With r2SCAN+rVV10 with HSE06 band edges, we obtain for a Mo vacancy defect (VMo) in ordered W0.5Mo0.5S2 (space group Cmm2) (optimal growth conditions for forming the defect) (remark: further charges may be stable) a formation energy with Fermi level at valence band top (charge +1) of 4.10 eV, a formation energy with Fermi level at valence band top (charge 0) of 3.88 eV, a formation energy with Fermi level at valence band top (charge -1) of 4.28 eV, a formation energy with Fermi level at valence band top (charge -2) of 5.17 eV, a formation energy with Fermi level at valence band top (charge -3) of 6.54 eV and a formation energy with Fermi level at valence band top (charge -4) of 8.36 eV.
With r2SCAN+rVV10, we obtain for the Bi2 Ca1 Mg2 (10-11) surface (space group P-3m1) (Mg-terminated, with Bi beneath) a tensile surface stress averaged over directions of 0.4 N/m.
Calculations on a neutral N vacancy defect (VN) in ordered Hf0.5Ti0.5N (space group P4/mmm) (1b site (0, 0, 0.5), under N-rich conditions) with r2SCAN meta-GGA yield a formation energy of 3.1 eV.
Calculations on a Pd-on-Ta antisite defect (PdTa) in Pd3 Se8 Ta2 (space group Pbam) (optimal growth conditions for forming the defect) with r2SCAN with HSE06 band edges yield a formation energy with Fermi level in mid gap of 1.77 eV.
With r2SCAN with HSE06 band edges, we obtain for Mg-site Tb (TbMg) in MgSiP2 (magnesium silicon diphosphide) (space group Pna2_1) (remark: 4f levels left out) a transition level above valence band (+1/0) of 2.16 eV, a transition level below conduction band (+1/0) of 0.38 eV, a transition level above valence band (0/-1) of 2.47 eV and a transition level below conduction band (0/-1) of 0.07 eV.
With r2SCAN+rVV10, we obtain for YPS4 (yttrium thiophosphate) (space group P-1) a layer thickness between outermost nuclei of 5.23 Å, a layer spacing in the crystal of 6.84 Å and a shortest contact between layers of 3.57 Å.
With r2SCAN+rVV10 with HSE06 band edges, we obtain for N on Te's site in BaTe (space group P63/mmc) (in the growth that favours it most) (remark: further charges may be stable) a formation energy with Fermi level at valence band top (charge +2) of 1.37 eV, a formation energy with Fermi level at valence band top (charge +1) of 1.36 eV and a formation energy with Fermi level at valence band top (charge -1) of 3.88 eV.
With HSE06 hybrid DFT, we obtain for the Ag1 Ba1 O9 P3 (011) surface (space group P2_12_12_1) (BaO-terminated, with O beneath, from the bulk band edges) an electron affinity of 1.3 eV.
Calculations on the Ag1 B1 S2 (110) surface (space group I-42d) (S-terminated, with AgB beneath) with r2SCAN meta-GGA yield an outer atoms move out from slab middle (S) of 0.28 Å.
Calculations on a single gold impurity atom in gamma titanium monoaluminide with r2SCAN meta-GGA (remark: it replaces Al) yield a heat of solution at saturation of 0.14 eV and a change of volume of 1.2 Å³ per solute atom.
Calculations on diffusion of interstitial H in YF3 (yttrium(III) fluoride) (orthorhombic, charge state +1) with RPA+ on r2SCAN's orbitals (remark: this method missed its lab check) yield a migration barrier (within the (0 1 0) plane) of 0.38 eV.
Calculations on a Zr vacancy defect (VZr) in Ga1 Pt2 Sb1 Zr2 (space group I-42d) (optimal growth conditions for forming the defect) with r2SCAN with HSE06 band edges yield a formation energy with Fermi level at valence band top (charge -2) of 4.35 eV, a formation energy with Fermi level at valence band top (charge -3) of 5.13 eV and a formation energy with Fermi level at valence band top (charge -4) of 6.08 eV.
With r2SCAN with HSE06 band edges, we obtain for an O vacancy defect (Va_{O}) in F1 O5 Se1 Sr1 V1 (space group Pbca) (multiplicity 8, Wyckoff letter c, fractional position 0.13, 0.61, 0.39) (remark: further charges may be stable) a unpaired electrons (charge +2) of 0.00, a unpaired electrons (charge +1) of 1 and a unpaired electrons (charge 0) of 0.00.
With PBE0, we obtain for the Hf–F complex (HfGe–FO) in alpha-quartz germanium(IV) oxide a binding energy (positive if they attract) (F_O(+1) + Hf_Ge(0) → F_O–Hf_Ge(+1)) of 0.49 eV.
With HSE06 hybrid DFT, we obtain for the orthorhombic magnesium silicon nitride (010) surface (N-terminated, with MgSi beneath, from the bulk band edges) an electron affinity of 0.9 eV.
With r2SCAN+U, we obtain for Co2SiO4 (dicobalt silicate) (space group Pnma) a calculated least direct gap of 2.99 eV.
With r2SCAN meta-GGA, we obtain for the Sc5 Zn4 Zr1 (100) surface (space group P4/mmm) (terminated by 5 Sc, with ZrZn4 beneath and, on the other side, ZrZn4-terminated, with 5 Sc beneath) a mean surface energy of 1.58 J/m² and a mean tensile surface stress averaged over directions of 1.6 N/m.
With r2SCAN meta-GGA, we obtain for the B-type scandium sesquioxide (010) surface (space group C2/m) (Sc2O3-terminated, with Sc2O3 beneath) an empty surface states below conduction bottom of 0.41 eV and a tensile surface stress averaged over directions of 0.7 N/m.
With r2SCAN+rVV10 with HSE06 band edges, we obtain for an Al-on-Se antisite defect (AlSe) in Al2 Mg1 Se4 (space group R-3m) (multiplicity 6, Wyckoff letter c, fractional position 0, 0, 0.12) (remark: further charges may be stable) a transition level above valence band (+1/-1) of 1.11 eV and a transition level below conduction band (+1/-1) of 0.97 eV.
With r2SCAN with HSE06 band edges, we obtain for an Al-on-Mg antisite defect (AlMg) in calcium titanate-type magnesium aluminium oxide (optimal growth conditions for forming the defect) a formation energy with Fermi level in mid gap of 0.36 eV.
Calculations on the (0001) surface of Bi4GeS7 (space group P-3m1) (ending in S over Bi, S and Bi, from the bulk band edges) with r2SCAN+rVV10 yield an electron affinity of 5.2 eV.
With r2SCAN meta-GGA, we obtain for a dilute Al solute in ZrSi2 (space group Cmcm) (remark: it replaces Si) a heat of solution at saturation of -0.04 eV and a change of volume of 2.2 Å³ per solute atom.
Calculations on diffusion of interstitial F in BAs (boron monoarsenide) (space group F-43m) (zinc-blende, charge state -1) with HSE06 hybrid DFT yield a migration barrier (in all three dimensions) of 0.89 eV.
With r2SCAN with HSE06 band edges, we obtain for Al on Ge's site in GeSi3O8 (space group P3221) (remark: further charges may be stable) a transition level above valence band (0/-1) of 2.47 eV and a transition level below conduction band (0/-1) of 4.50 eV.